{"compound": "ZrNBr", "system": "C dopant on a N site in a sheet, 1 in every 8 substituted", "method": "GGA-PBE", "remark": "doubtful", "cell spin magnetic moment [μ_B]": 0.110, "largest atomic spin magnetic moment [μ_B]": 0.016}
{"compound": "wurtzite AlN", "space_group": "P63mc", "system": "C substituting for N, under -0.5% of biaxial strain in the (0001) plane, 25% C", "method": "GGA-PBE", "remark": "doubtful", "cell spin magnetic moment [μ_B]": 0.211, "largest atomic spin magnetic moment [μ_B]": 0.122}
{"compound": "tetragonal ordered Mg0.5Zn0.5O", "space_group": "No. 115", "system": "Ag dopant on a Mg site, 1 in every 8 substituted", "method": "r²SCAN", "cell spin magnetic moment [μ_B]": 1, "largest atomic spin magnetic moment [μ_B]": 0.321}
{"compound": "tetragonal SnTi2Sr3O9", "space_group": "No. 123", "system": "F dopant on an O site (site 1 of 4), 1 in every 18 substituted", "method": "r²SCAN", "remark": "doubtful: the moment doesn't fit the electron count, so bands are partly filled on this k-mesh", "cell spin magnetic moment [μ_B]": 0.723, "largest atomic spin magnetic moment [μ_B]": 0.221}
{"compound": "tetragonal SnZr3Ba4O12", "space_group": "No. 123", "system": "neutral O vacancy defect (site 2 of 5), 40 atoms/cell", "method": "r²SCAN", "remark": "doubtful", "cell spin magnetic moment [μ_B]": 0.125, "largest atomic spin magnetic moment [μ_B]": 0.011}
{"compound": "ZnGeN2", "space_group": "R3m", "system": "Au substituting for Zn, 1 in 7", "method": "GGA-PBEsol", "cell spin magnetic moment [μ_B]": 0.978, "largest atomic spin magnetic moment [μ_B]": 0.229}
{"compound": "trigonal Ga2In2Se3Te", "space_group": "No. 156", "system": "Si dopant on a Ga site (site 2 of 2), 1 in every 8 substituted", "method": "LDA", "remark": "doubtful", "cell spin magnetic moment [μ_B]": 0.000, "largest atomic spin magnetic moment [μ_B]": 0.000}
{"compound": "orthorhombic ordered Hf0.25Ti0.75O2", "space_group": "No. 65", "system": "Nb dopant on a Ti site (site 1 of 2), 1 in every 6 substituted", "method": "PBEsol+U", "cell spin magnetic moment [μ_B]": 1, "largest atomic spin magnetic moment [μ_B]": 0.309}